{"formula": "Gd2 Mo1 O6", "sg": "I41/acd", "xc": "derived from Berry phases for the Born charges (r2SCAN+U)", "largest principal component of the Born dynamical charge on molybdenum [e]": 5.29}
{"formula": "Heusler Fe2MnSi", "xc": "r2SCAN meta-GGA", "chroma": 4, "lightness index L*": 76, "a* (CIE 1976 L*a*b*)": 2, "color coordinate b*": -4, "smallest principal plasma frequency ħω_p [eV]": 1.21, "intermediate-to-maximum principal plasma frequency ratio": 1}
{"formula": "cubic Rb3Bi", "sg": "Fm-3m", "case": "(111) slab", "xc": "r2SCAN+rVV10", "remark": "may be polar", "surface energy per unit area [J m-2]": 0.33}
{"formula": "CuGaGeS4", "sg": "I-4", "case": "(101) surface", "xc": "r2SCAN meta-GGA", "surface energy per unit area [J m-2]": 0.55}
{"formula": "Co2Ga3", "sg": "P-3m1", "case": "(0001) surface, no spin", "xc": "DFT-LDA", "surface energy per unit area [J m-2]": 1.74}
{"formula": "Ga2 Ru1", "sg": "Fddd", "xc": "AMSET without the carriers' screening of phonons (r2SCAN's bands fitted to HSE06's, with spin-orbit coupling)", "fraction of hole scattering due to polar phonons in the pure crystal at 600 K [%]": 99, "AMSET p-type PF_best/PF_worst at 600 K and the optimal doping for the best axis": 1.4, "(S²σ)_max for hole doping along the highest-PF axis (AMSET, T = 600 K) [μW/(cm K²)]": 28.1, "AMSET electrical conductivity at 600 K for a hole concentration of 10¹⁹ cm⁻³ [S/cm]": 296, "μ_p from AMSET at 600 K and 10¹⁹ holes/cm³ [cm²/(V s)]": 185}
{"formula": "Sc5Al4", "sg": "P63/mcm", "xc": "r2SCAN meta-GGA", "D_calc [g/cm^3]": 3.01, "energy above the convex hull of competing phases [meV atom⁻¹]": 50, "cohesive energy [eV per atom]": 4.23, "N(E_F) [per eV per atom]": 0.83}
{"formula": "O1 Sc1 Ti1", "sg": "P4/nmm", "xc": "r2SCAN meta-GGA", "G-modulus [GPa]": 76, "Young modulus [GPa]": 194}
{"formula": "Br12 Ni1 Sc7", "sg": "R-3", "case": "(11-20) slab", "xc": "r2SCAN meta-GGA", "VBM depth below vacuum [eV]": 3.96}
{"formula": "Tm3Sc2Al3O12 garnet", "xc": "r2SCAN meta-GGA", "D_calc [g/cm^3]": 6.34, "energy above the convex hull of competing phases [meV atom⁻¹]": 2}
{"formula": "Ba2 Bi2 O5", "sg": "P21/c", "xc": "Boltzmann equation in r2SCAN", "fraction of the phonon thermal conductivity carried by interband tunneling at 300 K (r2SCAN BTE) [%]": 32.15, "κ_ph anisotropy ratio (max/min, 300 K, r2SCAN-BTE)": 1.58, "lattice thermal conductivity along the least conductive direction at 300 K (BTE, r2SCAN) [W/mK]": 1.01, "average frequency-normalised phonon linewidth at 300 K (Boltzmann transport, r2SCAN) [%]": 6.42, "average lattice thermal conductivity at 300 K (r2SCAN) [W/mK]": 1.28}
{"formula": "Mg5 O6 V1", "sg": "C2/m", "xc": "r2SCAN meta-GGA", "E_form [eV per atom]": -2.84}
{"formula": "Cu1 S3 Tl1 Zr1", "sg": "Cmcm", "xc": "r2SCAN meta-GGA", "E_form [eV per atom]": -1.19}
{"formula": "β-K2Hg3Ge2S8", "xc": "DD-r2SCANH with spin-orbit coupling", "lowest direct band-to-band transition energy minus band gap in DD-r2SCANH [eV]": 0.63}
{"formula": "Br2 La2 Te1", "sg": "R-3m", "xc": "r2SCAN+rVV10", "transport spin polarisation P_t (negative for minority spin) [%]": 0.00, "v_F (rms) [10⁵ m/s]": 5.22, "minimum plasma energy ħω_p over all directions [eV]": 0.18, "ρλ product [10⁻¹⁶ Ω m²]": 30.8, "ρ × λ (best axis) [10⁻¹⁶ Ω m²]": 20.7, "plasma frequency ω_p along a [eV]": 3.70}
{"formula": "C1 Mo2 Pr1 Si2", "sg": "P4/mmm", "xc": "r2SCAN meta-GGA", "remark": "4f moments left out", "net spin moment [Bohr magnetons per atom]": 0.00}
{"formula": "Cr1 Cu1 Pd2", "sg": "P4/mmm", "xc": "r2SCAN meta-GGA", "intermediate-to-maximum principal plasma frequency ratio": 1, "integrated solar absorptance A_sol of an optically flat surface [%]": 35, "visible light transmittance of a film 10 nm thick [%]": 29, "plasmonic quality factor −ε_1/ε_2 at 633 nm": 0.41, "R at 633 nm [%]": 60, "difference in %R between polarizations (λ = 633 nm) [points]": 5}
{"formula": "Hf3 Sn1", "sg": "P63/mmc", "case": "spin-orbit: if heavy", "xc": "Eliashberg theory (on r2SCAN's linear response, with PBEsol's spin-orbit correction)", "superconducting transition temperature from isotropic Eliashberg theory [K]": 2.4, "anisotropic Eliashberg T_c (r2SCAN, with any spin-orbit correction) [K]": 2.6, "EPC constant λ": 0.68, "logarithmic average phonon frequency ω_log in r2SCAN, including any spin-orbit correction [meV]": 9.2, "Sommerfeld constant from r2SCAN with any spin-orbit coupling correction included [mJ/(mol K²)]": 11.47, "clean-limit λ_L (r2SCAN, SOC-corrected where applicable) [nm]": 83}
{"formula": "Hg2 Te5 Tl5", "sg": "C2/m", "xc": "r2SCAN+rVV10", "V/N [Å^3/atom]": 33.8}
{"formula": "chalcopyrite BeGeAs2", "xc": "Boltzmann equation in r2SCAN", "κ_ph anisotropy ratio (max/min, 300 K, r2SCAN-BTE)": 1.03, "lattice thermal conductivity along the least conductive direction at 300 K (BTE, r2SCAN) [W/mK]": 45.17, "mean relative phonon linewidth at 300 K (r2SCAN) [%]": 0.2, "direction-averaged lattice contribution to the thermal conductivity at 300 K from Boltzmann transport theory at the r2SCAN level [W/mK]": 46.10}
{"formula": "Ge1 Mg2 N4 Si1", "sg": "Pc", "case": "temperature: 300", "xc": "r2SCAN meta-GGA", "phonon thermal conductivity along the c axis at 300 K from r2SCAN Boltzmann transport calculations [W/mK]": 58.28}
{"formula": "chalcopyrite CdGeP2", "sg": "I-42d", "xc": "AMSET without the carriers' screening of phonons (r2SCAN's bands fitted to HSE06's, with spin-orbit coupling)", "fraction of hole scattering due to polar phonons in the pure crystal at 600 K [%]": 93, "AMSET p-type PF_best/PF_worst at 600 K and the optimal doping for the best axis": 1.0, "(S²σ)_max for hole doping along the highest-PF axis (AMSET, T = 600 K) [μW/(cm K²)]": 32.7, "AMSET electrical conductivity at 600 K for a hole concentration of 10¹⁹ cm⁻³ [S/cm]": 92, "μ_p from AMSET at 600 K and 10¹⁹ holes/cm³ [cm²/(V s)]": 57}
{"formula": "chalcopyrite copper aluminium disulphide", "xc": "a fit to the RPA's screening (on r2SCAN's bands)", "inverse screening length μ [Å⁻¹]": 1.29}
{"formula": "Ca3 Ga2 N4", "sg": "C2/c", "xc": "ensemble Monte Carlo (on r2SCAN's valleys corrected by HSE06)", "drop in electron drift velocity from its peak to its value at twice the peak field [%]": 38, "maximum of the electron velocity–field curve [10⁷ cm/s]": 1.90, "field strength at which the electron drift velocity rises to 90% of its maximum [kV/cm]": 140, "Monte Carlo electron mobility along the field [cm²/(V s)]": 300, "field strength at which the electron drift velocity v_d peaks [kV/cm]": 200, "average energy per electron in an electric field of 300 kV/cm [eV]": 0.408}